Computed values

According to r2SCAN+rVV10, Fr2Hg3I8 in Cm has an energy of formation of -0.78 eV/atom.
According to r²SCAN, TiWN2 in P4/mmm has a colour CIELAB (L*) of 95, a colour CIELAB (a*) of -1, a colour CIELAB (b*) of 6 and a colour CIELAB (C*) of 7.
According to r²SCAN, Nb6Cr5Fe in Immm has a mean Bader charge (Nb) of 0.44 e, a mean Bader charge (Cr) of -0.33 e and a mean Bader charge (Fe) of -0.97 e.
According to r²SCAN, MgTiNiIr in F-43m has a net moment of 0.13 μB/atom.
According to r²SCAN, PdAuSn2 in P-3m1 has an electrons per atom (filled shells, Pd 4d) of 9.3, a band centre from the Fermi level (filled shells, Pd 4d) of -3.51 eV, an electrons per atom (filled shells, Au 5d) of 9.6, a band centre from the Fermi level (filled shells, Au 5d) of -5.21 eV, an electrons per atom (filled shells, Sn 5s) of 1.6 and a band centre from the Fermi level (filled shells, Sn 5s) of -7.34 eV.
According to r²SCAN, RbS2IO8 in C2/m has a nearest neighbours (S–O) of 1.44 Å, a nearest neighbours (I–O) of 2.15 Å and a nearest neighbours (Rb–O) of 2.86 Å.
At the r²SCAN level, GaTi2V2Se8 in Imm2 shows a nearest neighbours (Ga–Se) of 2.43 Å, a nearest neighbours (Ti–Se) of 2.44 Å and a nearest neighbours (V–Se) of 2.49 Å.
At the r2SCAN+rVV10 level, Rb2Pb2BiSb in P3m1 shows a calculated band gap of 0.46 eV.
According to r²SCAN, Ti2CoB2 in P4/mbm has a magnetisation of 0.26 T and a spin polarisation at Fermi level of 51 %.
According to r²SCAN, LiLa(CO3)2 in C2/c has a mean Bader charge (Li) of 0.90 e, a mean Bader charge (La) of 2.33 e, a mean Bader charge (C) of 2.39 e and a mean Bader charge (O) of -1.33 e.
At the r²SCAN level, NaLi2PO4 in Pnma shows a mean electron mass of 0.58 m_e.
At the r²SCAN level, Rh7Pt3 in C2/m shows a unscreened plasma energy of free electrons of 8.35 eV, a least unscreened plasma energy over polarisations of 7.91 eV, a lowest plasmon of 8.55 eV, a plasmonic quality −ε1/ε2 at 633 nm of 1.2, a sunlight absorbed by an opaque piece of 17 % and a daylight through a 10 nm film of 12 %.
According to r²SCAN, MgCu3Au4 in Pmma has a states at the Fermi level of 0.29 per eV per atom.
According to r²SCAN, TaNb in Fd-3m has a states at the Fermi level per eV per atom of its element (Ta 5d) of 1.13 and a states at the Fermi level per eV per atom of its element (Nb 4d) of 1.11.
At the r2SCAN+U level, MgMn4O8 in R-3m shows a calculated least direct gap of 0.40 eV.
At the r²SCAN level, ScNiAl in Pnma shows an interband ε2 (3 eV) of 11 and an interband ε2 (5 eV) of 7.2.